First-principles data

* a single Rh adatom at a close-packed step of Ag(100): PBEsol (remark: the adatom is metastable, as it's lower once it enters or rearranges the surface) energy at the step's foot relative to the terrace -0.471 eV
* lone Cu adatom at a square-microfaceted A step on Au(111): r²SCAN+rVV10 energy at the step's foot relative to the terrace -0.803 eV
* single Pt atom adsorbed at the B step edge (triangular microfacet) of Pd(111): RPBE (remark: the adatom is metastable, as it's lower once it enters or rearranges the surface; the slab's magnetism may be an artefact) energy at the step's foot relative to the terrace -0.795 eV
* single Fe adatom at a close-packed step on the V(110) surface: RPBE (remark: the adatom is metastable, as it's lower once it enters or rearranges the surface; functionals disagree on its spin) energy at the step's foot relative to the terrace -0.505 eV
* lone Mg adatom at a square-microfaceted A step on Ni(111): r²SCAN+rVV10 energy at the step's foot relative to the terrace -0.740 eV
* a single Zn adatom at an A step (with a square microfacet) of Zn(0001): r²SCAN+rVV10 energy at the step's foot relative to the terrace -0.899 eV
* single Hf atom adsorbed at the B step edge (triangular microfacet) of Pt(111): RPBE (remark: the adatom is metastable, as it's lower once it enters or rearranges the surface) energy at the step's foot relative to the terrace -1.016 eV
* single Pt adatom at a close-packed step on the W(110) surface: PBEsol energy at the step's foot relative to the terrace -0.331 eV
* a single Nb adatom at an A step (with a square microfacet) of Ru(0001): PBEsol energy at the step's foot relative to the terrace -1.200 eV
* a single Al adatom at a B step (with a triangular microfacet), with Ta in every second site of its edge, of Al(111): PBEsol (remark: the added element's arrangement is assumed) energy at the step's foot relative to the terrace -1.240 eV
* lone Ta adatom at a square-microfaceted A step on Re(0001): RPBE energy at the step's foot relative to the terrace -1.128 eV